Calculated properties

Formula, Space group, System, Theory, Remark, Common logarithm of the diffusion constant in m² s⁻¹ at 100 °C, Common logarithm of the diffusion constant in m² s⁻¹ at 400 °C, Common logarithm of the diffusion constant in m² s⁻¹ at 800 °C, "Effective activation energy of diffusivity, −kB d(ln D)/d(1/T), at 400 °C [eV]", log₁₀ of the diffusivity prefactor in m²/s at 400 °C
RhAl, No. 221, Bᵢ migration, r2SCAN + harmonic transition-state theory, "not checked against measurements; most of the impurity would be trapped at vacancies, so a measured diffusivity would be lower", -16.0, -11.7, -9.7, 0.71, -6.4